{"compound": "CoMnB2", "space_group": "#11", "method": "revTPSS", "remark": "doubtful: it includes the strain energy of another functional's geometry", "energy of formation [eV per atom]": -0.5}
{"compound": "Sc2Ge2Te5", "space_group": "#164", "system": "(11-20)-plane biaxial strain: -1%", "method": "rev-vdW-DF2", "remark": "doubtful", "hole mass (harmonic mean over directions) [m_e]": 0.772}
{"compound": "PbSi4C4Sn", "space_group": "#44", "method": "MACE-MPA-0 (machine-learned potential)", "shear modulus (Hill average) [GPa]": 47.08, "Young's modulus (Hill average) [GPa]": 126.6}
{"compound": "Sn3La5", "space_group": "#193", "method": "DFT-r2SCAN", "density [g/cm³]": 6.290, "mean distance to the nearest neighbour [Å]": 3.305, "lattice constant a [Å]": 9.515, "lattice constant c [Å]": 7.074, "mean distance from the Sn site to its 11 nearest neighbours [Å]": 3.589}
{"compound": "InLaSrO4", "space_group": "#107", "method": "DFT-PBEsol", "volume [Å³ per atom]": 15}
{"compound": "WTe2 (tungsten telluride)", "system": "two-dimensional crystal, +1.6% in-plane uniaxial strain perpendicular to the shortest lattice vector", "method": "PW91", "calculated band gap [eV]": 1.1}
{"compound": "Ba3AsPO8", "space_group": "#160", "system": "uniaxially strained by +1.5% along [0001]", "method": "DFT-PBE", "hole mass (harmonic mean over directions) [m_e]": 2.852, "energy relative to the unstrained cell [meV/atom]": 0.952, "uniaxial stress, positive in tension [GPa]": 1.442}
{"compound": "MgS", "space_group": "P3m1", "system": "-1% biaxial strain in the (0001) plane", "method": "DFT-PBE", "calculated smallest direct gap [eV]": 3.400}
{"compound": "SnRbCsF6", "space_group": "#156", "method": "DFT (LDA)", "energy of formation [eV per atom]": -2.9}
{"compound": "Hg2AsBr", "space_group": "P3m1", "method": "SevenNet-0 (machine-learned potential)", "volume [Å³ per atom]": 29}
{"compound": "InSbS4", "space_group": "Cmmm", "method": "DFT-PBE", "remark": "doubtful", "density of states within about 0.2 eV of the Fermi level [states/eV per atom]": 0.206}
{"compound": "rock-salt KCl", "space_group": "Fm-3m", "method": "DFT-PBEsol", "shear modulus (Hill average) [GPa]": 9.99, "Young's modulus (Hill average) [GPa]": 25.41, "elastic constant C11 [GPa]": 43.60, "elastic constant C12 [GPa]": 6.12, "elastic constant C44 [GPa]": 6.37, "observed": "shear modulus = 9.47 GPa (300 K), Young's modulus = 25 GPa (cubic, polycrystal, 293 K), C11 = 40.5 GPa (sylvite, single crystal, 298 K), C12 = 6.6 GPa (300 K), C44 = 6.27 GPa (single crystal, 298 K, adiabatic)"}